Zr2AlC (space group R-3m); DFT-HSE06; ΔHf -0.77 eV atom⁻¹
ScZn2 (space group P6/mmm, No. 191); SevenNet-0 (machine-learned potential); ΔHf -0.41 eV atom⁻¹